* wurtzite AlN, magnesium–carbon complex (Mg_{Al}–C_{N}), charge +1, spin 1/2, about C1 symmetry, nucleus: Al with 4 N at 1.87 to 1.99 Å, 3.0 Å from the atom with the most spin: HSE06 (remark: this charge is never the stable one; the isotropic part lacks core polarization) smallest-magnitude principal value of the ²⁷Al hyperfine tensor 21.7 MHz, intermediate-magnitude principal component of A(²⁷Al) 22.4 MHz, largest-magnitude principal value of the ²⁷Al hyperfine tensor 29.9 MHz
* corundum (Al2O3), yttrium–hafnium complex (Y_{Al}–Hf_{Al}), charge 0, spin 1/2, about C3 symmetry, nucleus: Al with 6 O at 1.82 to 1.99 Å, 2.9 Å from the atom with the most spin, mean of 3 alike: HSE06 (remark: the isotropic part lacks core polarization) smallest-magnitude principal value of the ²⁷Al hyperfine tensor 6.02 MHz, intermediate-magnitude principal component of A(²⁷Al) 6.24 MHz, largest-magnitude principal value of the ²⁷Al hyperfine tensor 7.44 MHz